First-principles data

m-hafnium(IV) oxide, lutetium substituting for hafnium (Lu_Hf), charge +1, spin 1, about C1 symmetry, nucleus: O with 3 Hf at 2.04 to 2.17 Å, 2.72 Å from the atom with the most spin / HSE06 hybrid DFT (remark: a lower, rearranged state exists) / integrated p spin density inside the atomic PAW sphere: 0.066 electrons
w-aluminium nitride, chromium substituting for aluminum (Cr_Al), charge +2, spin 1/2, about Cs symmetry, nucleus: N with 1 Cr at 1.79 Å and 3 Al at 1.97 to 2.03 Å, 1.79 Å from the atom with the most spin / HSE06 hybrid DFT / integrated p spin density inside the atomic PAW sphere: -0.033 electrons
β-Ga2O3 in C2/m, Ca on Ga's site next to a vacancy of O, charge 0, spin 1/2, on the O site with 3 Ga at a mean 1.91 Å and the Ga site with 6 O at a mean 2.00 Å, about C1 symmetry, nucleus: O with 3 Ga at 1.85 to 1.97 Å, 3.28 Å from the atom with the most spin / HSE06 hybrid DFT (remark: this charge is never the stable one) / integrated p spin density inside the atomic PAW sphere: 0.009 electrons
β-trisilicon tetranitride, iridium substituting for silicon (Ir_Si), charge 0, spin 1/2, about Cs symmetry, nucleus: N with 2 Si at 1.71 Å and 1 Ir at 1.86 Å, 1.86 Å from the atom with the most spin / HSE06 hybrid DFT / integrated p spin density inside the atomic PAW sphere: 0.039 electrons
theta-aluminum(III) oxide, silicon–silicon complex (Si_Al–Si_Al), charge -1, spin 1/2, on the Al site with 4 O at a mean 1.77 Å and the Al site with 6 O at a mean 1.93 Å, about Cs symmetry, nucleus: O with 3 Al at 1.77 to 1.82 Å, 3.25 Å from the atom with the most spin / HSE06 hybrid DFT (remark: this charge is never the stable one) / integrated p spin density inside the atomic PAW sphere: 0.033 electrons
baddeleyite (zirconium(IV) oxide), germanium–hafnium complex (Ge_Zr–Hf_Zr), charge -1, spin 1/2, about C1 symmetry, nucleus: O with 1 Ge at 1.84 Å, 1 Zr at 2.07 Å and 1 Hf at 2.15 Å, 1.84 Å from the atom with the most spin / HSE06 hybrid DFT (remark: this charge is never the stable one) / integrated p spin density inside the atomic PAW sphere: 0.064 electrons
h-boron nitride, magnesium–oxygen complex (Mg_B–O_N), at the measured lattice, charge +1, spin 1/2, about Cs symmetry, nucleus: N with 2 B at 1.42 to 1.43 Å and 1 Mg at 1.95 Å, with the most spin, mean of 2 alike / HSE06 hybrid DFT / integrated p spin density inside the atomic PAW sphere: 0.292 electrons
low quartz (silicon(IV) oxide), lead substituting for silicon (Pb_Si), charge -1, spin 1/2, about C1 symmetry, nucleus: O with 1 Si at 1.59 Å and 1 Pb at 2.18 Å, 2.18 Å from the atom with the most spin / HSE06 hybrid DFT / integrated p spin density inside the atomic PAW sphere: 0.214 electrons
hafnon (hafnium(IV) silicate), aluminum–phosphorus complex (Al_Si–P_Si), charge -1, spin 1/2, about C1 symmetry, nucleus: O with 1 P at 1.60 Å and 2 Hf at 2.24 to 2.27 Å, 1.6 Å from the atom with the most spin / HSE06 hybrid DFT (remark: this charge is never the stable one) / integrated p spin density inside the atomic PAW sphere: 0.014 electrons